DFT results

crystal, system, method, remark, "E_th (thermochemical, 0 K) [eV]"
the gas-phase ion-pair formation e⁻ + Fe(acac) → Fe⁺ + acac⁻ + e⁻, acac: acetylacetonato, r2SCAN-D4//ωB97X-D3(BJ), not checked against measurements; a ground state's spin is unsure, 8.83
gas-phase dissociative electron attachment e⁻ + GaHMeCl → GaHCl⁻ + CH3, -, ωB97M-V//ωB97X-D3(BJ), not checked against measurements, 1.21
F atom elimination from SF3 upon gas-phase electron capture to leave the SF2⁻ anion, -, PBE0-D3(BJ)//ωB97X-D3(BJ), not checked against measurements, 1.02
gas-phase ion-pair formation e⁻ + InMe(OSiMe3) → InMe⁺ + OSiMe3⁻ + e⁻, -, B2GP-PLYP-D3(BJ)//ωB97X-D3(BJ), not checked against measurements, 7.11
gas-phase dissociative ionization e⁻ + TaCl3(OtBu) → TaCl2(OtBu)⁺ + Cl + 2 e⁻, -, PBE0-D3(BJ)//ωB97X-D3(BJ), not checked against measurements, 10.93
Sb⁻ + Cl channel of DEA to gaseous SbCl, -, CCSD(T)//ωB97X-D3(BJ), not checked against measurements, 2.00
CO⁺ + FeF2(CO)2 + 2e⁻ fragmentation channel of gas-phase FeF2(CO)3 under electron impact, -, B2GP-PLYP-D3(BJ)//ωB97X-D3(BJ), not checked against measurements, 14.27
electron-impact fragmentation of SbCl2(NCO) gas into the positive ion SbCl2⁺ and the negative ion NCO⁻, -, CCSD(T)//ωB97X-D3(BJ), not checked against measurements, 8.11